First-principles data

Al<sub>2</sub>Ga<sub>2</sub>P<sub>3</sub>N in I-42m by PW91 (remark: doubtful: it includes the strain energy of another functional's geometry) => energy of mixing from GaAlP2 and GaAlN2 in the P-4m2 structure 133.4 meV/atom
AlGaPN in I2<sub>1</sub>2<sub>1</sub>2<sub>1</sub> by revTPSS (remark: doubtful: it includes the strain energy of another functional's geometry) => energy of mixing from GaAlP2 and GaAlN2 in the P-4m2 structure 134.1 meV/atom